formula & symmetry & method & highest phonon frequency at q = 0 for the cell used in the calculation [cm⁻¹] \\
\hline
Ba$_2$PdO$_3$ & Immm & GGA-PBEsol & 622.3 \\